Simulation summary

gaseous Ta(OH)4, name: tetrahydroxotantalum; binary-encounter-Bethe (BEB) theory on G0W0 levels//ωB97X-D3(BJ) (remark: not checked against measurements); total electron-impact ionization cross section Q$_{ion}$(50 eV) 12.4 Å²; total electron-impact ionization cross section Q$_{ion}$(70 eV) 13.5 Å²; total electron-impact ionization cross section Q$_{ion}$(100 eV) 13.5 Å²; total electron-impact ionization cross section Q$_{ion}$(200 eV) 11.4 Å²; total electron-impact ionization cross section Q$_{ion}$(500 eV) 6.98 Å²; total electron-impact ionization cross section Q$_{ion}$(1000 eV) 4.31 Å²
interstitial Ge in amorphous Si$_{2}$N$_{2}$O, charge state 0, averaged over the lowest-energy site in each cell; DD-PBE0 on r²SCAN geometries (remark: not checked against measurements; a learned potential made the glass; the guest binds to a flaw of the glass in some cells); solution energy referenced to the isolated Ge atom -2.11 eV